Simulation summary

crystal, case, method, remark, result
one CO molecule on free-standing monolayer 1H-MoS₂ with a vacancy of one Mo and all its six S neighbours, chemisorbed, r2SCAN+rVV10, "one such state, which may not be the lowest", centre-of-mass distance to the sheet's mid-plane 0.00 Å; lateral center-of-mass offset from the defect center 0.93 Å; acute angle between the line from the molecule's O to its C and the sheet's normal 90 degrees; net Bader charge on the molecule -1.09 e; minimum molecule–sheet distance d(C_mol–Mo_sheet) 1.96 Å; O–C bond length of the molecule 1.261 Å
one H₂ molecule on free-standing pristine monolayer 1H-WS₂, "bond-broken, chemisorbed state", r2SCAN+rVV10, "bonds of the sheet break open; one such state, which may not be the lowest", centre-of-mass distance to the sheet's mid-plane 1.49 Å; Bader charge of the molecule's atoms together -0.43 e; minimum molecule–sheet distance d(H_mol–W_sheet) 1.80 Å; minimum molecule–sheet distance d(H_mol–S_sheet) 1.39 Å; H-H distance between the molecule's formerly bonded atoms 3.636 Å; maximum atomic displacement in the sheet 0.42 Å